At the r2SCAN level, Er₂Mo₃Si₄ (space group P2₁/c, monoclinic) shows a volume of 16.5 A^3/atom.